Computed values

Task: estimate the DFT (LDA) result for trigonal Si$_{3}$CGe$_{2}$(11$\bar{2}$0) surface in P3m1 (7.3 Å thick layer).
Answer: work function 4.90 eV